Calculated properties

| crystal | symmetry | functional | contrast of the reflectance between polarisations at 555 nm [points] |
|---|---|---|---|
| CaTm₅MgS₈ | Cmc2₁ | r2SCAN meta-GGA | 37 |
| Cu₂SCl | I-42d | r2SCAN meta-GGA | 8 |
| rutile TaO2 | P42/mnm | r2SCAN meta-GGA | 79 |
| La4Mg2N4S | P-3m1 | r2SCAN+rVV10 | 8 |
| Bi₂InO₆ | P4₂/mnm | r2SCAN+rVV10 | 1 |